Simulation summary

1. SrCoSi (space group P4/nmm), (100) surface, 3.9 Å film: mBEEF work function φ 3.97 eV
2. Mg2Zn3Al2 (space group C2/m), (010) surface, 10.2 Å film: HSE12 work function φ 4.19 eV
3. RuIrO4 (space group Cmmm), (010) surface, 6.3 Å film: PBEsol work function φ 5.89 eV
4. RuCoCu intermetallic (space group P-3m1, #164), (10-10) surface plane, 8.9 Å thin film: PBEsol work function φ 4.76 eV